Simulation summary

(11-20)-oriented ScLuLa2O6 surface [P-6m2], slab thickness = 3.8 Å
functional: r2SCAN+D3(BJ)-ATM
ionization potential: 5.15 eV

ZnWO4 [P21/c], (010) surface, 9.3 Å film
functional: hybrid DFT (HSE06)
ionization potential: 8.63 eV